According to optB86b-vdW, Sn2Sb2PoTe4 in P-3m1, No. 164 has a net magnetic moment μ of 0.00 μB per atom. According to r²SCAN, GaSeCl in Pnnm has an effective mass of electrons of 0.32 m₀. According to r²SCAN+U, Li2VO3 in Fddd, No. 70 has a cell volume per atom of 8.5 Å3/atom. At the r²SCAN+rVV10 level, TlInBr2 in Fm-3m shows a cell volume per atom of 30.5 Å3/atom. At the PBEsol level, Pd3CuH2 in P-4m2, No. 115 shows an ω_log of 20.7 meV and a λ⟨ω²⟩ of 702 meV². According to r²SCAN, Na2Sr2PbO5 in C2, No. 5 has an energy relative to competing phases of 22 meV atom⁻¹. At the r²SCAN+rVV10 level, LiTbTe2 in I41/amd shows a cell volume per atom of 28.9 Å3/atom. At the r²SCAN level, Ti2AsN in P63/mmc, No. 194 shows a formation energy per atom of -1.43 eV/atom. According to BEEF-vdW against the same mixture, Zr2B2C in R-3m, No. 166 (compare: mixture) has a BEEF-vdW energy relative to the mixture of competing phases of 32 meV atom⁻¹. According to PBEsol, Au4SnSb3 in Imm2, No. 44 has a maximum-to-minimum directional resistivity ratio of 1.14, an intrinsic (phonon-limited) resistivity along the easy transport direction at 300 K of 23.03 μΩ-cm, a resistivity of a square wire of width 8 nm at 300 K of 39.1 μΩ-cm, an electron momentum relaxation time at 300 K (Drude model) of 6.2 fs, a PBEsol plasma energy of 5.72 eV and a phonon-limited electrical resistivity at 77 K from the Ziman formula of 5.46 μΩ-cm. According to r²SCAN, of the electrons alone, at long wavelengths, CuPaCl6 in R-3, No. 148 has a refr. index of 2.297 and a Δn of 0.105. At the a learned potential, quasi-harmonic to first order, on a structure that the potential relaxed and DFT didn't level, Mo3Te2Br2 in R3, No. 146 shows a linear thermal expansion coefficient αc at 300 K calculated with a machine learning interatomic potential of 10.1 ppm/K.